MACE-MPA-0 (machine-learned potential) gives monoclinic GeMoSi₅W₂ [No. 8] a lowest optical phonon frequency at Γ (imaginary shown as negative) of 134.5 cm-1. PBEsol predicts that Pb substituting for Sn (site 6 of 6) in AuCu2Sn3 [Cm] (8.33% Pb) has a DOS near E_F (about ±0.4 eV) of 0.361 states/eV per atom. PBEsol gives rhombohedral COV₂ [No. 166] (remark: without LO-TO splitting) a highest phonon wavenumber at q = 0 (without LO–TO splitting) of 785 cm-1. PBEsol predicts that a neutral vacant O site (Va(O)) (site 1 of 4) in orthorhombic IrO₈RuW₂ [No. 35] (pure-element reservoirs, 24-atom supercell) has a defect formation enthalpy ΔH_f of 3.69 eV.